GFN1-xTB (tight binding) predicts that alpha-Si3N4 [P31c] (+1.5% biaxial strain in the (0001) plane, other dimensions held) (remark: doubtful) has a hole mass (harmonic mean over directions) of 2.548 m_e. DFT (PBEsol) gives tetragonal Mn₅CdS [P4/mmm] (constrained to the Mn₅CdSe lattice) a net moment of 0.00 μB/atom. PET-OMAD-S+D3(BJ) (machine-learned potential) predicts that trigonal Bi₂TeSe [P3m1] has a volume of 29.4 Å³/atom. DFT (PBEsol) gives HgTe5 [Pmna] a density of 7.501 g/cm³, a mean distance to the nearest neighbour of 2.996 Å, a lattice constant a of 7.854 Å, a lattice constant b of 6.096 Å, a lattice constant c of 7.755 Å and a mean distance from the Hg site to its 6 nearest neighbours of 3.097 Å.